Computed values

Crystal	Space group	System	Functional	Remark	Result
alpha-quartz silica	P3221	N atom occupying an O lattice site paired with a H interstitial defect, charge -1, spin 1/2, about C1 symmetry, nucleus: O with 2 Si at 1.60 to 1.62 Å, 3.63 Å from the atom with the most spin	DFT-HSE06	this charge is never the stable one	principal ¹⁷O hyperfine value (smallest in size) -12.1 MHz; principal ¹⁷O hyperfine value (middle in size) -12.2 MHz; principal ¹⁷O hyperfine value (largest in size) -13.4 MHz; core-polarization part of the isotropic ¹⁷O hyperfine coupling -0.01 MHz
CH3CH(CH3)OH* → CH3C(CH3)OH* + H* on Rh(111) precovered with 9.9 CO/nm²	-	1.01 nm² cell	optB88-vdW//rev-vdW-DF2	the same calculation in rev-vdW-DF2 missed its lab check on clean surfaces' barriers; the barrier may be too low, as DFT didn't follow the whole path	activation barrier from the adsorbed reactant 0.87 eV
amorphous In-Ga oxide (In:Ga = 3:1)	-	O atom (bonded to 3 In and 1 Ga; 3.76 Å from the defect) at an O vacancy (charge 0; the missing O was bonded to 4 In; nearest metals In at 1.9 Å, In at 2.1 Å, In at 2.3 Å, In at 3.0 Å and Ga at 3.2 Å)	HSE06 on r2SCAN geometries	such values missed their lab check; a learned potential made the glass; it may ionize in a larger cell	quadrupole coupling C_Q of ¹⁷O 2.47 MHz
amorphous In-Zn oxide (In:Zn = 1:3)	-	O atom (bonded to 2 In and 1 Zn; 2.63 Å from the defect) at an O vacancy (charge +2; the missing O was bonded to 2 In and 2 Zn; nearest metals In at 2.2 Å, Zn at 2.5 Å, Zn at 2.5 Å, In at 2.7 Å and In at 3.2 Å)	LAK on r2SCAN geometries	such values missed their lab check; a learned potential made the glass	quadrupole coupling C_Q of ¹⁷O 2.80 MHz
the 180° domain wall on (21-30) in wurtzite CdS	-	an IDB* with a kink every 2½ cells, whose step moves those kinks, at +3% biaxial strain across the polar axis	HSE06 on r2SCAN+rVV10 geometries	not checked against measurements	wall energy 84.1 mJ/m²; barrier for the whole wall to move one step 46.9 mJ/m²
amorphous SiOCN with 11% H (modelled as Si40O40N18C10H14)	-	reaction Si-O + H2O → Si-OH + H-O of one molecule with one Si-O bond, mean over 3 typical bonds	PBE0-D3(BJ) on r2SCAN+rVV10 geometries	barely checked against measurements; the glass is a bond-switching model; probably about 0.2 eV too low, to judge by coupled cluster on molecules; at some sites the attacked bond doesn't fully break	transition-state energy (relative to the free gas and the empty glass) 1.53 eV; activation barrier (from the molecule's lowest state beside the bond) 2.12 eV
initially bare Cu(111), after adsorbing 18.2 F per nm²	-	removal of one surface atom as CuF2(g), 0.66 nm² cell	rev-vdW-DF2//r2SCAN+rVV10	not checked against measurements; a rebuilt layer, which a real surface needn't reach; an upper bound	removal energy (at the easiest site found, with any ligands taken from the surface) 2.62 eV
cubic Laves phase Ni2Hf	-	r2SCAN structure	LAK	-	ballistic conductance per area (across the (001) plane) 0.397 ×10¹⁵ S/m²; ballistic conductance per area (across the (110) plane) 0.414 ×10¹⁵ S/m²; ballistic conductance per area (across the (111) plane) 0.429 ×10¹⁵ S/m²
isolated slab with 6 metal-atom layers built from bulk P42/nmc Hf0.5Zr0.5O2 in the (110) orientation	-	indexed on a 3.6 × 3.6 × 5.2 Å cell, Hf and Zr in alternate planes, with 1 × (O replaced by 2 F) on each face per 26 Å² cell	r2SCAN on r2SCAN+rVV10 geometries	not checked against measurements; it may have no barrier to the lower form; only metastable	surface energy (mean of both faces, relative to the crystal and free HF and H2O at 0 K) 0.26 J/m²; energy relative to the bulk monoclinic (P21/c) phase and free HF and H2O at 0 K 183.7 meV per cation; energy change from the bare film (per O replaced by 2 F, taking up HF and giving off H2O, negative if favorable) -2.725 eV; magnitude of the difference between its faces' vacuum levels 0.06 eV
Pca21-phase Hf0.5Zr0.5O2 doped with 6.25% Y and 6.25% Sc (cation-site basis) and containing 3.12% compensating O vacancies (O-site basis)	-	stress-free, one quasi-random Hf14Zr14Y2Sc2O62 cell	DFT-r2SCAN	the polar phase is strongly distorted	mean static permittivity (at fixed strain) 36.6; static permittivity along the long axis a (at fixed strain) 21.2; static permittivity along b (at fixed strain) 29.4; static permittivity along the polar axis c (at fixed strain) 59.1
adsorbate-free Mo(110) surface	-	ordered monolayer of the alkyne C12H5F17 (R-C≡CH → RCC* + ½ H2, R = 1H,1H,2H,2H-perfluorodecyl), 2.86 molecules per nm², 1 per cell	rev-vdW-DF2	this kind of calculation missed its lab check; such changes were mostly too negative	change in work function on coating 0.45 eV
the gas-phase dissociative electron attachment e⁻ + AlMe(nBu) → Al(nBu) + CH3⁻	-	-	PBE0-D3(BJ)//ωB97X-D3(BJ)	not checked against measurements	thermochemical threshold energy at 0 K 2.11 eV
the aqueous reaction CH3C(O)OOH + SiF3(Si(SiH3)3) → CH3COOH + SiF3(OSi(SiH3)3)	-	undissociated molecules at 1 mol/L in pure water, no explicit solvent	r2SCAN-D4/SMD//B3LYP-D4	checked against only a few measurements	Gibbs energy of reaction at 25 °C -482.8 kJ/mol
amorphous mixed oxide of indium, gallium and zinc in the atomic proportions 3:1:2	-	In atom (neighbours O at 2.03, 2.05, 2.17, 2.19 and 2.43 Å; H at 2.31 Å; nearest metal Zn at 2.91 Å; 2.31 Å from the defect) at interstitial H (charge 0; as H on metal; nearest metals Zn at 1.8 Å, In at 2.3 Å, In at 2.8 Å, Zn at 3.0 Å and Ga at 3.1 Å)	HSE06 on r2SCAN geometries	a learned potential made the glass; the structure isn't a minimum in HSE06; this form is never the stable one in HSE06	net s spin on the atom (in its PAW sphere) -0.005 electrons; net p spin on the atom (in its PAW sphere) -0.001 electrons; net d spin on the atom (in its PAW sphere) 0.006 electrons
amorphous In-Ga-Zn oxide (In:Ga:Zn = 1:1:2)	-	Zn atom (bonded to 4 O; 3.30 Å from the defect) at an O vacancy holding one H (charge -1; as H on metal; the missing O was bonded to 2 In and 2 Zn; nearest metals In at 1.7 Å, Zn at 1.9 Å, Zn at 2.0 Å, Zn at 2.6 Å and Zn at 3.3 Å)	LAK on r2SCAN geometries	such values missed their lab check; a learned potential made the glass; it may ionize in a larger cell; metals trap two of the electrons, and in HSE06 such forms are almost never as stable as charge +1; includes a lasting rearrangement of the glass	quadrupole coupling C_Q of ⁶⁷Zn -9.2 MHz
a-Ta2O5 slab with 4.7 surface OH per nm²	-	bis(ethylcyclopentadienyl)ruthenium adsorbed on a full inhibitor layer of ethanol (bound by EtOH + OH* → C2H5O* + H2O; 4.7 per nm²), less one molecule per cell,, 1.27 nm² cell	transition-state theory on ωB97M-V//r2SCAN+rVV10	not checked against measurements; one patch of a glass that a learned potential made; the slab has a lower form; with estimated vibrations	Arrhenius activation energy of molecular desorption (250 °C) 0.87 eV; log10 of the rate constant of molecular desorption in s⁻¹ (150 °C) 7.8; log10 of the rate constant of molecular desorption in s⁻¹ (250 °C) 9.8; log10 of the rate constant of molecular desorption in s⁻¹ (350 °C) 11.2
glassy phosphosilicate network of composition Si32P4O74 with 0.125 P atoms per Si	-	one triplet O2 molecule	rev-vdW-DF2 on r2SCAN+rVV10 geometries	not checked against measurements; the glass is a bond-switching model; the search can miss sites where the gas takes an electron or reacts	barrier to permeation (highest point of the easiest path through the glass, relative to the free gas, median over 5 cells) 0.76 eV; barrier to diffusion (highest point of the easiest path through the glass, relative to the lowest site, median over 5 cells) 0.99 eV
amorphous mixed oxide of indium, gallium and zinc in the atomic proportions 2:1:1	-	defect-free	LAK ΔSCF on r2SCAN geometries	such values missed their lab check; a learned potential made the glass	change in the mean binding-energy difference O 1s less Ga 2p (relative to crystalline β-Ga2O3, mean over 7 quenched samples) -0.35 eV; change in the mean binding-energy difference O 1s less Ga 2p (relative to crystalline β-Ga2O3, lowest of 7 quenched samples) -0.46 eV; change in the mean binding-energy difference O 1s less Ga 2p (relative to crystalline β-Ga2O3, highest of 7 quenched samples) -0.24 eV; scatter (1σ) of the change in the mean binding-energy difference O 1s less Ga 2p (over 7 quenched samples) 0.07 eV; change in the mean binding-energy difference O 1s less In 3d (relative to crystalline In2O3, mean over 7 quenched samples) 0.02 eV; change in the mean binding-energy difference O 1s less In 3d (relative to crystalline In2O3, lowest of 7 quenched samples) -0.03 eV
V_O + H near the interface of a-Al2O3 on a-InGaZnO4	-	0.7 Å into the amorphous InGaZnO4 from interface 2	DFT-r2SCAN	one site in one model; a lower structure may be missing; the passivant doesn't stay bonded at the defect; an unsure charge correction; not checked against measurements	passivation reaction energy (negative if exothermic) exchanging atoms with H2 molecules (Fermi level at mid-gap of amorphous InGaZnO4) -1.66 eV
the MnP-type NiSi(010) / 7 B atoms per nm² / MnP-type NiSi(010) junction	-	listed from the bottom up, close-packed rows parallel	LAK + Landauer transport	the same calculation in r2SCAN missed its lab check on sharp joins of pure metals; an idealized interface	specific resistance 1.62 fΩ m²; mean electron reflection probability 47.4 %; Landauer conductance per area 0.2916 ×10¹⁵ S/m²
CCHCHC* → CHCHC* + C* on Ir(211)	-	-	optB88-vdW//rev-vdW-DF2	the same calculation in rev-vdW-DF2 missed its lab check; a much lower path may exist	activation barrier from the adsorbed reactant 1.21 eV
+2 charged peroxide defect (self-trapped holes) in amorphous indium gallium zinc oxide (In:Ga:Zn = 1:2:1)	-	on atoms within a few Å of an O site at the top of the valence band, originally bonded to Ga at 1.88 Å, Zn at 1.95 Å, Zn at 2.00 Å, Zn at 2.08 Å	DD-PBE0	a learned potential made the glass; not checked against measurements, and a related check on crystals missed; one site in one model	transition level below conduction band (+2/0) 2.11 eV; transition level above valence band (+2/0) 1.63 eV
an O vacancy in amorphous In-Ga-Zn oxide (In:Ga:Zn = 4:2:3)	-	168-atom sample no. 3	HSE06 (relaxed in HSE06) + transition-state theory with r2SCAN prefactors	a learned potential made the glass; not checked against measurements; corrected for the glass's own relaxation	log10 of the defect's diffusivity in cm²/s (charge +2, at 100 °C) -22.8; log10 of the defect's diffusivity in cm²/s (charge +2, at 200 °C) -18.0; log10 of the defect's diffusivity in cm²/s (charge +2, at 300 °C) -14.8; log10 of the defect's diffusivity in cm²/s (charge +2, at 400 °C) -12.6
diamond (carbon)	-	Ge diffusing interstitially, path: the lowest for long-range travel, charge 0	DFT-HSE06	a change of spin could lower the barrier; the same calculation in r2SCAN missed its lab check	migration volume (positive if pressure raises the barrier) 1.1 Å³; slope of the migration barrier with tensile biaxial strain in the (001) plane (minimum over orientations) -376 meV/%; slope of the migration barrier with tensile biaxial strain in the (001) plane (maximum over orientations) 234 meV/%; slope of the migration barrier with tensile strain under uniaxial stress along [110] (minimum over orientations) -358 meV/%; slope of the migration barrier with tensile strain under uniaxial stress along [110] (maximum over orientations) 314 meV/%
solid La(C13H23)3 (C13H23 has SMILES C=C(C=C([CH2-])C(C)(C)C)C(C)(C)C)	-	molecular crystal, space group P-1, 2 formula units per primitive cell	r2SCAN+rVV10//rev-vdW-DF2	the same calculation in rev-vdW-DF2 missed its lab check on differences between like compounds	static sublimation energy (no vibrations) 176.5 kJ/mol; sublimation enthalpy at 298 K (estimated as the static energy minus 2RT) 171.5 kJ/mol
Zr-doped ZnO (P63mc, 6.25% of Zn sites substituted, 2.6×10²¹ cm⁻³)	-	periodic array of neutral dopants, at the undoped r2SCAN lattice, no spin-orbit coupling	HSE06 on r2SCAN geometries	not checked against measurements	band velocity relative to the undoped band's (corrected for the array's band folding, at the Fermi surface) 1.01; spectral weight kept by the unfolded band (at the Fermi surface) 88 %; share of the band on Zr (at the Fermi surface) 4.4 %; share of the band on the replaced atom before doping (at the Fermi surface) 2.6 %
gaseous SiH2(nBu)	-	name: butyldihydridosilicon	B2GP-PLYP-D3(BJ)//ωB97X-D3(BJ)	-	adiabatic electron affinity 1.13 eV
near-interface O vacancy with 2 N substituted for 2 O beside it, for amorphous Al2O3 on amorphous InGa3Zn2O8	-	0.3 Å into the amorphous InGa3Zn2O8 from interface 1	HISS	one site in one model; a metastable level in HSE06; includes a wider rearrangement of the stack; the same calculation in HSE06 missed its lab check	transition level above valence band of amorphous InGa3Zn2O8 (+3/+2) 3.34 eV; transition level above valence band of amorphous InGa3Zn2O8 (+2/+1) 2.08 eV
the gas-phase ion-pair formation e⁻ + Te(OH)2 → Te(OH)⁺ + OH⁻ + e⁻	-	-	PBE0-D3(BJ)//ωB97X-D3(BJ)	not checked against measurements	thermochemical threshold energy at 0 K 9.77 eV
Ru(0001) (clean surface)	-	reaction BuNH2 → C4H10N* + H* (by N-H scission; BuNH2 = butylamine), 1.01 nm² cell	r2SCAN+rVV10	not checked against measurements	reaction energy (from the separated reactants to the adsorbed products) -2.02 eV
aqueous cleavage of the Si-H bond of Si(SiH3)3-H (a cluster model of silicon) by water (helped by ethylenediamine)	-	3 further explicit waters, etchant at 1 mol/L, associative path	LC-ωPBE-D3(BJ)/SMD//B3LYP-D4	this method missed its lab check; the change with temperature is unreliable	log10 of the Eyring rate per bond in s⁻¹ (80 °C, 1 mol/L of etchant) -1.8
the transition state of the gas-phase protolysis Rh(cod)Cp + CH3OH → Rh(CH3O)(cod) + CpH	-	singlet path; cod: 1,5-cyclooctadiene	ωB97X-D3(BJ)	-	H-C distance (forming bond) 1.25 Å; H-C Mayer bond order (forming bond) 0.63